Calculated properties

crystal & space group & case & theory & remark & result \\
\hline
B2 AlIr & Pm-3m & uniaxial ε_[111] = -3%, ε_⊥ = 0 & r2SCAN & doubtful & density of states within about 0.2 eV of the Fermi level 0.195 states/eV per atom \\
lanthanum trihydride & Fm-3m & uniaxial ε_[110] = +1%, ε_⊥ = 0 & PBE & doubtful & density of states within about 0.2 eV of the Fermi level 0.023 states/eV per atom \\
NbO6Sr2Zr & P4/mmm & starting from the P4mm structure & PBE & - & density of states within about 0.2 eV of the Fermi level 0.228 states/eV per atom; energy relative to the P4/mmm structure -1.70 meV/atom \\
Cu2MnPbS4 & I-42m & - & PBEsol & - & density of states within about 0.2 eV of the Fermi level 0.339 states/eV per atom; spin polarisation near the Fermi level 73.34 %; largest spin moment on one atom 3.126 μB \\